Calculated properties

| compound | case | method | remark | formation energy relative to CH$_{4}$(g), NH$_{3}$(g) and H$_{2}$(g) [eV] |
|---|---|---|---|---|
| Me-amd adsorbed on Ru(10-15) | Me-amd: N,N'-dimethylacetamidinate | rev-vdW-DF2 | this method missed its lab check | 1.92 |